First-principles data

Task: estimate the DFT-r2SCAN result for an O atom (bonded to 1 In and 2 Ga; 2.85 Å from the defect) at interstitial H (charge -1; as a hydroxyl; nearest metals Ga at 2.5 Å, Ga at 2.6 Å, Zn at 2.6 Å, Ga at 2.8 Å and Zn at 2.9 Å) in InGaZnO4 (amorphous, quench rate = 270 K/ps) (remark: such values missed their lab check; a learned potential made the glass; it may ionize in a larger cell; metals trap two of the electrons, and in HSE06 such forms are almost never as stable as charge +1).
Answer: quadrupole coupling C_Q of ¹⁷O 4.61 MHz and field-gradient asymmetry η 0.64